r2SCAN + spin-orbit coupling run on HfTi2Pt4Sb4 (I-42m), electrons (remark: The undoped crystal's own electrons and holes change the coefficient by 10 μV/K or more up to 10¹⁹ per cm³ at 900 K, and the second set's often at heavier doping and lower temperature too. Those values hang on the gap, and on giving electrons and holes the same relaxation time. HSE06 gives these bands a gap of 1.36 eV) finished: S at carrier concentration 1e+18 cm⁻³ and T = 600 K = -661 uV/K, S at carrier concentration 1e+19 cm⁻³ and T = 600 K = -465 uV/K, S at carrier concentration 1e+20 cm⁻³ and T = 600 K = -276 uV/K, S at carrier concentration 1e+21 cm⁻³ and T = 600 K = -124 uV/K
HSE06 + spin-orbit coupling run on monoclinic Cd2Sn2AsP3 (C2, #5), holes finished: S at carrier concentration 1e+18 cm⁻³ and T = 600 K = 576 uV/K, S at carrier concentration 1e+19 cm⁻³ and T = 600 K = 382 uV/K, S at carrier concentration 1e+20 cm⁻³ and T = 600 K = 209 uV/K, S at carrier concentration 1e+21 cm⁻³ and T = 600 K = 85 uV/K
HSE06 + spin-orbit coupling run on rhombohedral Li3VO4·6H2O (R3, #146), holes (remark: The holes are so heavy that they may hop rather than move in bands, which the calculation assumes) finished: S at carrier concentration 1e+18 cm⁻³ and T = 600 K = 870 uV/K, S at carrier concentration 1e+19 cm⁻³ and T = 600 K = 672 uV/K, S at carrier concentration 1e+20 cm⁻³ and T = 600 K = 473 uV/K, S at carrier concentration 1e+21 cm⁻³ and T = 600 K = 273 uV/K
r2SCAN + spin-orbit coupling run on monoclinic Ba2YCu5S6 (C2/m, #12), n-type conduction (remark: The undoped crystal's own electrons and holes change the coefficient by 10 μV/K or more up to 10¹⁸ per cm³ at 900 K, and the second set's often at heavier doping and lower temperature too. Those values hang on the gap, and on giving electrons and holes the same relaxation time. r2SCAN usually makes a gap too narrow. HSE06 gives these bands a gap of 1.83 eV) finished: S at carrier concentration 1e+18 cm⁻³ and T = 600 K = -583 uV/K, S at carrier concentration 1e+19 cm⁻³ and T = 600 K = -385 uV/K, S at carrier concentration 1e+20 cm⁻³ and T = 600 K = -190 uV/K, S at carrier concentration 1e+21 cm⁻³ and T = 600 K = -64 uV/K
HSE06 + spin-orbit coupling run on monoclinic SbAsO4 (P21/m, #11), n-type conduction finished: S at carrier concentration 1e+18 cm⁻³ and T = 600 K = -712 uV/K, S at carrier concentration 1e+19 cm⁻³ and T = 600 K = -514 uV/K, S at carrier concentration 1e+20 cm⁻³ and T = 600 K = -319 uV/K, S at carrier concentration 1e+21 cm⁻³ and T = 600 K = -145 uV/K
r2SCAN + spin-orbit coupling run on triclinic Li3Ga(BO3)2 (P-1, #2), n-type conduction finished: S at carrier concentration 1e+18 cm⁻³ and T = 600 K = -526 uV/K, S at carrier concentration 1e+19 cm⁻³ and T = 600 K = -330 uV/K, S at carrier concentration 1e+20 cm⁻³ and T = 600 K = -149 uV/K, S at carrier concentration 1e+21 cm⁻³ and T = 600 K = -37 uV/K
HSE06 + spin-orbit coupling run on cubic CdZn3Te4 (P-43m, #215), n-type conduction finished: S at carrier concentration 1e+18 cm⁻³ and T = 600 K = -313 uV/K, S at carrier concentration 1e+19 cm⁻³ and T = 600 K = -138 uV/K, S at carrier concentration 1e+20 cm⁻³ and T = 600 K = -58 uV/K
r2SCAN + spin-orbit coupling run on BaS3O9 (P21), electrons (remark: The electrons are so heavy that they may hop rather than move in bands, which the calculation assumes) finished: S at carrier concentration 1e+18 cm⁻³ and T = 600 K = -766 uV/K, S at carrier concentration 1e+19 cm⁻³ and T = 600 K = -568 uV/K, S at carrier concentration 1e+20 cm⁻³ and T = 600 K = -369 uV/K, S at carrier concentration 1e+21 cm⁻³ and T = 600 K = -164 uV/K
r2SCAN + spin-orbit coupling run on trigonal Hf2SeS3 (P-3m1, #164), n-type conduction (remark: The undoped crystal's own electrons and holes change the coefficient by 10 μV/K or more up to 10¹⁸ per cm³ at 900 K, and the second set's often at heavier doping and lower temperature too. Those values hang on the gap, and on giving electrons and holes the same relaxation time. r2SCAN usually makes a gap too narrow. HSE06 gives these bands a gap of 1.44 eV) finished: S at carrier concentration 1e+18 cm⁻³ and T = 600 K = -576 uV/K, S at carrier concentration 1e+19 cm⁻³ and T = 600 K = -381 uV/K, S at carrier concentration 1e+20 cm⁻³ and T = 600 K = -218 uV/K, S at carrier concentration 1e+21 cm⁻³ and T = 600 K = -132 uV/K
r2SCAN + spin-orbit coupling run on beta-TeO2 (Pbca), electrons finished: S at carrier concentration 1e+18 cm⁻³ and T = 600 K = -652 uV/K, S at carrier concentration 1e+19 cm⁻³ and T = 600 K = -454 uV/K, S at carrier concentration 1e+20 cm⁻³ and T = 600 K = -261 uV/K, S at carrier concentration 1e+21 cm⁻³ and T = 600 K = -103 uV/K
r2SCAN + spin-orbit coupling run on orthorhombic strontium niobium oxynitride (Ima2, #46), n-type conduction finished: S at carrier concentration 1e+18 cm⁻³ and T = 600 K = -538 uV/K, S at carrier concentration 1e+19 cm⁻³ and T = 600 K = -342 uV/K, S at carrier concentration 1e+20 cm⁻³ and T = 600 K = -171 uV/K, S at carrier concentration 1e+21 cm⁻³ and T = 600 K = -101 uV/K
HSE06 + spin-orbit coupling run on SrIn2P2 (R-3m), holes finished: S at carrier concentration 1e+18 cm⁻³ and T = 600 K = 426 uV/K, S at carrier concentration 1e+19 cm⁻³ and T = 600 K = 235 uV/K, S at carrier concentration 1e+20 cm⁻³ and T = 600 K = 87 uV/K
HSE06 + spin-orbit coupling run on cubic Rb2SeCl6 (Fm-3m, #225), holes finished: S at carrier concentration 1e+18 cm⁻³ and T = 600 K = 760 uV/K, S at carrier concentration 1e+19 cm⁻³ and T = 600 K = 561 uV/K, S at carrier concentration 1e+20 cm⁻³ and T = 600 K = 362 uV/K, S at carrier concentration 1e+21 cm⁻³ and T = 600 K = 158 uV/K
r2SCAN + spin-orbit coupling run on rhombohedral silver hexafluorotantalate (R-3, #148), holes (remark: The holes are so heavy that they may hop rather than move in bands, which the calculation assumes) finished: S at carrier concentration 1e+18 cm⁻³ and T = 600 K = 881 uV/K, S at carrier concentration 1e+19 cm⁻³ and T = 600 K = 682 uV/K, S at carrier concentration 1e+20 cm⁻³ and T = 600 K = 484 uV/K, S at carrier concentration 1e+21 cm⁻³ and T = 600 K = 284 uV/K
r2SCAN + spin-orbit coupling run on monoclinic SrCF (C2/m, #12), n-type conduction finished: S at carrier concentration 1e+18 cm⁻³ and T = 600 K = -659 uV/K, S at carrier concentration 1e+19 cm⁻³ and T = 600 K = -461 uV/K, S at carrier concentration 1e+20 cm⁻³ and T = 600 K = -268 uV/K, S at carrier concentration 1e+21 cm⁻³ and T = 600 K = -109 uV/K
HSE06 + spin-orbit coupling run on monoclinic InAlF4 (C2/c, #15), holes finished: S at carrier concentration 1e+18 cm⁻³ and T = 600 K = 644 uV/K, S at carrier concentration 1e+19 cm⁻³ and T = 600 K = 446 uV/K, S at carrier concentration 1e+20 cm⁻³ and T = 600 K = 248 uV/K, S at carrier concentration 1e+21 cm⁻³ and T = 600 K = 68 uV/K
HSE06 + spin-orbit coupling run on trigonal lithium barium orthophosphate (P31c, #159), n-type conduction finished: S at carrier concentration 1e+18 cm⁻³ and T = 600 K = -508 uV/K, S at carrier concentration 1e+19 cm⁻³ and T = 600 K = -312 uV/K, S at carrier concentration 1e+20 cm⁻³ and T = 600 K = -135 uV/K
r2SCAN + spin-orbit coupling run on rhombohedral CaAl2O(BO3)2 (R-3c, #167), holes (remark: The holes are so heavy that they may hop rather than move in bands, which the calculation assumes) finished: S at carrier concentration 1e+18 cm⁻³ and T = 600 K = 850 uV/K, S at carrier concentration 1e+19 cm⁻³ and T = 600 K = 652 uV/K, S at carrier concentration 1e+20 cm⁻³ and T = 600 K = 453 uV/K, S at carrier concentration 1e+21 cm⁻³ and T = 600 K = 254 uV/K
r2SCAN + spin-orbit coupling run on orthorhombic AgInSnS4 (Imma, #74), n-type conduction (remark: The undoped crystal's own electrons and holes change the coefficient by 10 μV/K or more up to 10¹⁸ per cm³ at 900 K, and the second set's often at heavier doping and lower temperature too. Those values hang on the gap, and on giving electrons and holes the same relaxation time. r2SCAN usually makes a gap too narrow. HSE06 gives these bands a gap of 1.45 eV) finished: S at carrier concentration 1e+18 cm⁻³ and T = 600 K = -375 uV/K, S at carrier concentration 1e+19 cm⁻³ and T = 600 K = -194 uV/K, S at carrier concentration 1e+20 cm⁻³ and T = 600 K = -97 uV/K
HSE06 + spin-orbit coupling run on Pb3TiO5 (P21), electrons finished: S at carrier concentration 1e+18 cm⁻³ and T = 600 K = -685 uV/K, S at carrier concentration 1e+19 cm⁻³ and T = 600 K = -487 uV/K, S at carrier concentration 1e+20 cm⁻³ and T = 600 K = -290 uV/K, S at carrier concentration 1e+21 cm⁻³ and T = 600 K = -102 uV/K
r2SCAN + spin-orbit coupling run on delta-germanium disulphide, holes finished: S at carrier concentration 1e+18 cm⁻³ and T = 600 K = 726 uV/K, S at carrier concentration 1e+19 cm⁻³ and T = 600 K = 527 uV/K, S at carrier concentration 1e+20 cm⁻³ and T = 600 K = 328 uV/K, S at carrier concentration 1e+21 cm⁻³ and T = 600 K = 124 uV/K
r2SCAN + spin-orbit coupling run on monoclinic CsAu2F7 (C2/c, #15), holes (remark: The holes are so heavy that they may hop rather than move in bands, which the calculation assumes) finished: S at carrier concentration 1e+18 cm⁻³ and T = 600 K = 783 uV/K, S at carrier concentration 1e+19 cm⁻³ and T = 600 K = 585 uV/K, S at carrier concentration 1e+20 cm⁻³ and T = 600 K = 386 uV/K, S at carrier concentration 1e+21 cm⁻³ and T = 600 K = 188 uV/K
HSE06 + spin-orbit coupling run on monoclinic BiZnF5 (C2/c, #15), holes finished: S at carrier concentration 1e+18 cm⁻³ and T = 600 K = 741 uV/K, S at carrier concentration 1e+19 cm⁻³ and T = 600 K = 542 uV/K, S at carrier concentration 1e+20 cm⁻³ and T = 600 K = 344 uV/K, S at carrier concentration 1e+21 cm⁻³ and T = 600 K = 145 uV/K
r2SCAN + spin-orbit coupling run on monoclinic HgC4N3H5Cl2 (P21/m, #11), n-type conduction finished: S at carrier concentration 1e+18 cm⁻³ and T = 600 K = -606 uV/K, S at carrier concentration 1e+19 cm⁻³ and T = 600 K = -409 uV/K, S at carrier concentration 1e+20 cm⁻³ and T = 600 K = -220 uV/K, S at carrier concentration 1e+21 cm⁻³ and T = 600 K = -80 uV/K
r2SCAN + spin-orbit coupling run on SnSiO3 (R-3), holes finished: S at carrier concentration 1e+18 cm⁻³ and T = 600 K = 480 uV/K, S at carrier concentration 1e+19 cm⁻³ and T = 600 K = 285 uV/K, S at carrier concentration 1e+20 cm⁻³ and T = 600 K = 116 uV/K
r2SCAN + spin-orbit coupling run on BaCaMgSb2 (Cmc21), holes (remark: The undoped crystal's own electrons and holes change the coefficient by 10 μV/K or more up to 10¹⁸ per cm³ at 600 K and up to 10¹⁹ at 900 K, and the second set's often at heavier doping and lower temperature too. Those values hang on the gap, and on giving electrons and holes the same relaxation time. r2SCAN usually makes a gap too narrow. HSE06 gives these bands a gap of 0.64 eV) finished: S at carrier concentration 1e+18 cm⁻³ and T = 600 K = 428 uV/K, S at carrier concentration 1e+19 cm⁻³ and T = 600 K = 271 uV/K, S at carrier concentration 1e+20 cm⁻³ and T = 600 K = 118 uV/K, S at carrier concentration 1e+21 cm⁻³ and T = 600 K = 45 uV/K
hybrid DFT (HSE06) run on NaCl-type terbium monobismuthide, holes finished: S at carrier concentration 1e+18 cm⁻³ and T = 600 K = -9 uV/K, S at carrier concentration 1e+19 cm⁻³ and T = 600 K = -9 uV/K, S at carrier concentration 1e+20 cm⁻³ and T = 600 K = -8 uV/K, S at carrier concentration 1e+21 cm⁻³ and T = 600 K = 8 uV/K
HSE06 + spin-orbit coupling run on triclinic BiAlBr6 (P-1, #2), n-type conduction finished: S at carrier concentration 1e+18 cm⁻³ and T = 600 K = -661 uV/K, S at carrier concentration 1e+19 cm⁻³ and T = 600 K = -462 uV/K, S at carrier concentration 1e+20 cm⁻³ and T = 600 K = -264 uV/K, S at carrier concentration 1e+21 cm⁻³ and T = 600 K = -60 uV/K
r2SCAN + spin-orbit coupling run on monoclinic pentasodium triphosphate (C2/c, #15), holes (remark: The holes are so heavy that they may hop rather than move in bands, which the calculation assumes) finished: S at carrier concentration 1e+18 cm⁻³ and T = 600 K = 842 uV/K, S at carrier concentration 1e+19 cm⁻³ and T = 600 K = 644 uV/K, S at carrier concentration 1e+20 cm⁻³ and T = 600 K = 445 uV/K, S at carrier concentration 1e+21 cm⁻³ and T = 600 K = 244 uV/K
r2SCAN + spin-orbit coupling run on monoclinic Sr6Y2Ga4O15 (C2, #5), n-type conduction finished: S at carrier concentration 1e+18 cm⁻³ and T = 600 K = -473 uV/K, S at carrier concentration 1e+19 cm⁻³ and T = 600 K = -278 uV/K, S at carrier concentration 1e+20 cm⁻³ and T = 600 K = -110 uV/K
r2SCAN + spin-orbit coupling run on AgInGeTe4 (I-4), electrons (remark: The undoped crystal's own electrons and holes change the coefficient by 10 μV/K or more up to 10¹⁹ per cm³ at 900 K, and the second set's often at heavier doping and lower temperature too. Those values hang on the gap, and on giving electrons and holes the same relaxation time. r2SCAN usually makes a gap too narrow. HSE06 gives these bands a gap of 1.10 eV) finished: S at carrier concentration 1e+18 cm⁻³ and T = 600 K = -577 uV/K, S at carrier concentration 1e+19 cm⁻³ and T = 600 K = -385 uV/K, S at carrier concentration 1e+20 cm⁻³ and T = 600 K = -213 uV/K, S at carrier concentration 1e+21 cm⁻³ and T = 600 K = -88 uV/K
r2SCAN + spin-orbit coupling run on monoclinic YBiSe3 (P21/m, #11), n-type conduction (remark: The undoped crystal's own electrons and holes change the coefficient by 10 μV/K or more up to 10¹⁸ per cm³ at 900 K, and the second set's often at heavier doping and lower temperature too. Those values hang on the gap, and on giving electrons and holes the same relaxation time. r2SCAN usually makes a gap too narrow. HSE06 gives these bands a gap of 1.04 eV) finished: S at carrier concentration 1e+18 cm⁻³ and T = 600 K = -533 uV/K, S at carrier concentration 1e+19 cm⁻³ and T = 600 K = -337 uV/K, S at carrier concentration 1e+20 cm⁻³ and T = 600 K = -161 uV/K, S at carrier concentration 1e+21 cm⁻³ and T = 600 K = -41 uV/K